First-principles data

Task: estimate the AM05 result for the (010) surface of TiTaSi4 [Amm2] (7.1 Å film).
Answer: density of states within about 0.2 eV of the Fermi energy 0.454 states/eV per atom